First-principles data

According to vdW-DF, TiVMo$_2$N$_2$ (space group Imm2) has a cell volume per atom of 12.0 Å³/atom.
According to PBEsol, IrBiS (space group Pca2$_1$) has a cell volume per atom of 19.3 Å³/atom.
According to PBEsol, Sr$_2$Au$_3$Ge (space group R$\bar{3}$m) has a cell volume per atom of 21.9 Å³/atom.
At the HSE06 level, Mo$_2$Ru$_3$Al (space group Cmmm) shows a cell volume per atom of 14.0 Å³/atom.